Crystal  Space group  Functional  Result
tetragonal LiFeSe$_2$  I-42d  r2SCAN+rVV10  formation enthalpy -0.76 eV per atom
monoclinic Na$_2$SiS$_3$  Cc  r2SCAN+rVV10  formation enthalpy -1.12 eV per atom
monoclinic Bi$_2$FeAlO$_6$  C2/m  r2SCAN+U  magnetization M 0.00 Bohr magnetons per atom
tetragonal LiThAs  I4/mmm  r2SCAN  compression modulus 64 GPa
rhombohedral Cr$_5$S$_7$Cl  R3m  PBE  crystal density 3.73 g/cc; energy relative to the most stable decomposition products 76 meV atom⁻¹; atomization energy per atom 4.04 eV per atom
orthorhombic MnMoCl$_5$  C222$_1$  r2SCAN+U+rVV10  maximum local moment m$_{max}$ 4.38 μB; magnetisation μ$_{0M}$ 0.00 T; energy of the lowest non-ferromagnetic order relative to the ferromagnetic state -115 meV per magnetic atom
orthorhombic Be$_2$Al$_2$O$_5$  Cmc2$_1$  r2SCAN  cell volume per atom 9.4 Å³ per atom
monoclinic NaWF$_6$  C2/m  r2SCAN+U  cell volume per atom 16.7 Å³ per atom
orthorhombic NiFeCrO$_4$  Imma  r2SCAN  formation enthalpy -1.86 eV per atom
orthorhombic Cs$_2$K$_3$Zn$_5$As$_5$  Amm2  r2SCAN+rVV10  cell volume per atom 27.8 Å³ per atom
cubic LiFeAlH$_6$  F-43m  r2SCAN, harmonic  lowest zone-centre optical mode frequency calculated with r2SCAN (negative if imaginary) -344 cm⁻¹; highest zone-centre mode frequency from r²SCAN, neglecting LO–TO splitting 2087 cm⁻¹; lowest wavenumber of the cell-doubling phonons calculated with r2SCAN (negative if imaginary) -323 cm⁻¹; largest imaginary phonon frequency (r2SCAN, given as negative, 0 if none) -344 cm⁻¹; ω$_{max}$ (r2SCAN) 2119 cm⁻¹
rhombohedral FeCr$_3$S$_6$  R3  r2SCAN  magnetization M 0.40 Bohr magnetons per atom